Computed values

formula	space group	experiment	method	electronic permittivity by r2SCAN
Na3AuO2	Fmmm, orthorhombic	-	r2SCAN	3.35
K3As5O9	P31m, trigonal	-	r2SCAN	2.87
NaTaWO6	Ima2	-	r2SCAN	4.06
Ca3AsCl3	Pm-3m, cubic	-	r2SCAN	4.12
SrAu2S2	I41/amd	-	r2SCAN	6.45
LuInGa2O6	P-3m1	-	r2SCAN	4.05
chalcopyrite copper gallium sulfide	-	electronic permittivity 6.15 (298 K)	r2SCAN	7.41
BePO2F3	I212121, orthorhombic	-	r2SCAN	1.71
GeCl2 (germanium dichloride)	Fdd2, orthorhombic	-	r2SCAN	4.01
K2Zn6O7	P42/mnm, tetragonal	-	r2SCAN	3.90
CaO2 (calcium peroxide)	I4/mmm, tetragonal	-	r2SCAN	3.20
NaTl2RhF6	Fm-3m	-	r2SCAN	3.11
NaInSe2	R-3m, rhombohedral	-	r2SCAN	6.48
RhOF	Pmn21, orthorhombic	-	r2SCAN	11.72
ilmenite-type TlSbO3	R-3, rhombohedral	-	r2SCAN	4.25
K2MgSiS4	I-42m, tetragonal	-	r2SCAN	3.86
Cu2WO4	Fmm2, orthorhombic	-	r2SCAN	7.60
ordered LaGa0.5Al0.5O3	P21/c, monoclinic	-	r2SCAN	4.50
CsCaCl3	Cmcm	-	r2SCAN	2.70
CaBe2N2	I4/mcm	-	r2SCAN	4.79
ScB3O6	P63/m, hexagonal	-	r2SCAN	2.54
CaMgBeN2	P4/nmm, tetragonal	-	r2SCAN	4.26
LuOCl	Pmmn	-	r2SCAN	3.22
CsLuO2	R-3m, rhombohedral	-	r2SCAN	3.92
SrBe2N2	I4/mcm, tetragonal	-	r2SCAN	4.66
wurtzite boron nitride	-	BN (cubic): electronic permittivity 4.5 (polycrystal, 298 K, hot-pressed compact of crystallites, infrared reflectivity oscillator analysis)	r2SCAN	4.46
Ra2AcNbO6	C2/m, monoclinic	-	r2SCAN	4.42
Be(BF4)F	P31c	-	r2SCAN	1.54
B4O5F2	Pna21, orthorhombic	-	r2SCAN	2.48
ordered Cs0.6Rb0.4Br0.4Cl0.6	I4/mmm, tetragonal	-	r2SCAN	2.77
Li2ZnSiO4 (lithium zinc silicate)	I-4, tetragonal	-	r2SCAN	2.86
LiGaW2O8	P2/c, monoclinic	-	r2SCAN	4.40